DFT results

the gas-phase dissociative ionization e⁻ + RuCpCl → RuCl⁺ + Cp + 2 e⁻ was studied in ωB97M-V//ωB97X-D3(BJ) (remark: not checked against measurements; unsure, as CCSD(T) disagrees), where its 0 K thermochemical threshold energy equals 12.53 eV. hexagonal Zr5Ir3 [P6_3/mcm] (r2SCAN-optimized geometry) was studied in LAK, where its ⟨vF⟩ equals 2.86 ×10⁵ m/s. the surface reaction CH2C(a) → CHC(a) + H(a) on the Si termination of hexagonal MoSi2(10-11) was studied in RPBE//rev-vdW-DF2 (remark: not checked against measurements), where its ΔE_rxn (species adsorbed separately) equals 0.16 eV. Within rev-vdW-DF2, the TS for O penetration into the Ni/Si-terminated NiSi(111) surface (axes b < a < c, the most weakly bound atom of an adsorbed layer of 10.4 O atoms/nm² (8 per cell), with the others left on the surface, between its most stable site on the surface and that up to 2.15 Å deep) (remark: the layer reconstructs the surface, and other reconstructions may be lower; the saddle leads to a state with another adatom moved) is found to have a lower of the two O vibrational frequencies perpendicular to the path (host atoms fixed) of 355 cm⁻¹ and a vibrational wavenumber of O in the frozen host (upper of two modes normal to the path) of 656 cm⁻¹. the gas-phase dissociative electron attachment e⁻ + ZnMe(OH) → Zn(OH)⁻ + CH3 was studied in B2GP-PLYP-D3(BJ)//ωB97X-D3(BJ) (remark: not checked against measurements), where its 0 K thermochemical threshold energy equals 1.66 eV. Within ωB97M-V//ωB97X-D3(BJ), gaseous CH3C(CH)(CH3)2 (remark: not checked against measurements; a ground state's spin is unsure) is found to have an adiabatic ionization energy (rearranged cation) of 5.03 eV. the gas-phase ion-pair formation e⁻ + IrCp(CO)(PH3) → IrCp(PH3)⁻ + CO⁺ + e⁻ was studied in ωB97M-V//ωB97X-D3(BJ) (remark: not checked against measurements), where its 0 K thermochemical threshold energy equals 16.23 eV. the gas-phase dissociative ionization e⁻ + Co(CO)(NO)(NCMe) → Co(CO)(NO) + MeCN⁺ + 2 e⁻ (NCMe: acetonitrile) was studied in B2GP-PLYP-D3(BJ)//ωB97X-D3(BJ) (remark: not checked against measurements), where its 0 K thermochemical threshold energy equals 13.27 eV. Pd(CO)⁻ formation from gaseous Pd(CO)2 by electron-induced dipolar dissociation with loss of CO⁺ was studied in CCSD(T)//ωB97X-D3(BJ) (remark: not checked against measurements), where its 0 K thermochemical threshold energy equals 14.85 eV. An N atom (in C3H12HfN3; bonded to 2 C and Hf) of the adsorbed product of the step N-Hf(NH2)(NEtMe)2* + NH3 → N-Hf(NH2)2(NEtMe)* + HNEtMe (earlier: Hf(NEtMe)4 binds at N-H and loses NEtMe as HNEtMe, then NH3 replaces the grafted group's NEtMe with NH2, releasing HNEtMe) on (0001) face of beta-Si3N4 bearing 6.0 NH2 and 6.0 NH species per square nanometre (coverage 0.67 × 10¹⁴ cm⁻²) was studied in HSE06 ΔSCF on r2SCAN+rVV10 geometries (remark: not checked against measurements; the product may have lower forms), where its ΔBE(N 1s) relative to N bonded to 2 C and 1 Hf in Hf(NEtMe)4(g) equals -1.39 eV. A free-standing 0.93 nm diameter [110] nanowire of NbP [I41md] (20 atoms per repeat, as Nb10P10) was studied in r²SCAN (remark: partly reconstructed from the ideal cut; magnetic here, unlike the bulk, perhaps spuriously; functionals differ widely on its moments; another spin state competes), where its highest atom-resolved magnetic moment equals 0.10 Bohr magnetons, its minimum atomic magnetic moment m_min (negative when opposite to the largest moment) equals 0.00 Bohr magnetons and its sum of local magnetic moments per 20-atom cell equals 0.60 Bohr magnetons. Within r²SCAN, interstitial O in Ru [P63/mmc] (96-site supercell) is found to have a greatest principal value of the double-force tensor of 32.4 eV. the reaction CH3NCH* → CH3N* + CH* on Al-terminated Al3Ti(110) was studied in rev-vdW-DF2 (remark: this method missed its lab check), where its Ea from the adsorbed reactant equals 0.56 eV. Within r²SCAN, a Si dangling bond (backed by two Si and one O) with added NH2 near the interface of HfO2/SiO2 on Si(001) (0.6 Å into the Si from interface 1, the upper (001) face of Si against SiO2) (remark: one site in one model; this method missed its lab check) is found to have a N-H bond distance, charge state 0 of 1.006 Å, a harmonic ν(N-H) at charge state 0 of 3613 cm⁻¹, an anharmonic ν(N-H), q = 0 of 3465 cm⁻¹, a harmonic N-D bond-stretching wavenumber, charge state q = 0 of 2640 cm⁻¹ and an anharmonic N-D stretch wavenumber at charge state 0 of 2560 cm⁻¹. N_Se–V_Se complex with both defects in the same Se plane of free-standing monolayer 2H-MoSe2 was studied in r2SCAN+rVV10 (remark: a lower bound, as the guest's own compounds aren't counted; not checked against measurements), where its energy of formation when neutral, molybdenum-rich, taking nitrogen from N2 gas equals 2.18 eV and its energy of formation when neutral, selenium-rich, taking nitrogen from N2 gas equals 4.23 eV. CHCCHO* on Co(0001) was studied in RPBE//rev-vdW-DF2 (remark: the same calculation in rev-vdW-DF2 missed its lab check), where its adsorption energy E_ads (negative = bound) equals -1.97 eV and its formation energy referenced to gas-phase CH4, H2O and H2 equals 5.11 eV.